Simulation summary

[DFT (PBEsol)] Ir7Ga3 (space group C2/m, no. 12): mean distance d_avg of the 14 nearest atoms from the Ir site = 2.830 Å
[r2SCAN meta-GGA] Co2Ir3NiAl6 (space group Pm, no. 6): mean distance d_avg of the 14 nearest atoms from the Ir site = 2.727 Å